Computed values

Mg5Se2Te3 [No. 119], under uniaxial strain of +1.6% in the [001] direction, other dimensions fixed by HSEsol → computed Eg 2.82 eV